Calculated properties

product-complex minimum on the gas-phase potential energy surface for the protolysis HfCl3F + HCl → HfCl4 + HF, spin-zero state by ωB97X-D3(BJ) -> H-F distance (bond that the reaction forms) 0.95 Å, H-F Mayer bond order (bond that the reaction forms) 0.89